Simulation summary

Formula & Symmetry & System & Method & Remark & Result \\
\hline
LaPS & Pnma & substitutional Ge impurity at the P site (GeP), site fraction 1/8 & r2SCAN & - & energy of substitution 1.1 eV \\
HfAg$_{4}$Zn$_{5}$ (110) & P4/mmm & 8.7 Å thick film & HSE06 & doubtful: it includes the strain energy of another functional's geometry & E$_{surf}$ 1.1 J m-2 \\